Calculations on an H atom (neighbours In at 1.78 Å (which has 4 O), In at 2.03 Å (5 O); nearest O at 2.47 and 2.73 Å) at an O vacancy holding one H (charge +1; as H on metal; the missing O was bonded to 3 In; nearest metals In at 2.0 Å, In at 2.1 Å, In at 2.3 Å, Zn at 3.1 Å and In at 3.1 Å) in amorphous form of InGaZnO$_{4}$ with HSE06 on r2SCAN geometries (remark: such values missed their lab check, which had only other elements; a learned potential made the glass) yield a quadrupole coupling C_Q of ²H of 0.064 MHz and a field-gradient asymmetry η of 0.23.
Calculations on an H atom (neighbours Ga at 1.58 Å (which has 3 O), Ga at 2.06 Å (5 O); nearest O at 2.49 and 2.52 Å) at interstitial H (charge -1; as H on metal; nearest metals Ga at 1.6 Å, Ga at 2.1 Å, Ga at 2.8 Å, Ga at 2.8 Å and Ga at 3.5 Å) in amorphous form of Ga$_{2}$O$_{3}$ with HSE06 on r2SCAN geometries (remark: such values missed their lab check, which had only other elements; a learned potential made the glass; usually not the lowest form at this charge) yield a quadrupole coupling C_Q of ²H of 0.068 MHz and a field-gradient asymmetry η of 0.35.